[r2SCAN] calcium metaborate-IV: formation energy per atom = -2.90 eV/atom; vs experiment: CaB2O4 (Pbcn): formation enthalpy -2031 kJ/mol (298 K)
[r2SCAN+DMFT at 600 K with a fixed double counting, paramagnetic] Sm₅Co₇BH₉ (space group P4/nmm), double counting: fixed, bands: r2scan, kelvin: 600 (remark: 4f levels left out; 4f moments left out): energy gap from paramagnetic DMFT = 0.0 eV, largest long-lived local moment along one axis in paramagnetic DMFT = 0.68 Bohr magnetons, largest equal-time local moment along one axis in DMFT = 1.56 Bohr magnetons